Simulation summary

HSE06 predicts that As on Ga's site near the interface of pseudomorphic In0.5Ga0.5As on InP(001) (8.1 Å into the In0.5Ga0.5As from interface 1, at a site bonded to 4 As) (remark: one site in one model; this method missed its lab check) has a defect transition level above the valence band of In0.5Ga0.5As for charge +1 → 0, without lattice relaxation after the transition of 0.58 eV, a Franck-Condon shift in the final state of the +1 → 0 charge transition of 0.13 eV, a defect transition level above the valence band of In0.5Ga0.5As for charge 0 → +1, without lattice relaxation after the transition of 0.34 eV, a Franck-Condon shift in the final state of the 0 → +1 charge transition of 0.12 eV and a mass-weighted structural difference between the equilibrium geometries in charge states +1 and 0 of 1.9 amu^½ Å.
HSE06 predicts that In on Al's site near the interface of Al2O3 on As-terminated In0.5Ga0.5As(001) (0.2 Å into the amorphous Al2O3 from interface 1, the upper As-terminated (001) face of In0.5Ga0.5As against Al2O3, at a site bonded to 1 As + 4 O) (remark: one site in one model; the glass itself may hold the carrier; includes a wider rearrangement of the stack; not converged with the cell's size; this method missed its lab check; includes rebonding) has a defect transition level above the valence band of In0.5Ga0.5As for charge 0 → -1, without lattice relaxation after the transition of 0.87 eV, a Franck-Condon shift in the final state of the 0 → -1 charge transition of 0.44 eV, a defect transition level above the valence band of In0.5Ga0.5As for charge -1 → 0, without lattice relaxation after the transition of 0.00 eV, a Franck-Condon shift in the final state of the -1 → 0 charge transition of 0.43 eV and a mass-weighted structural difference between the equilibrium geometries in charge states 0 and -1 of 6.7 amu^½ Å.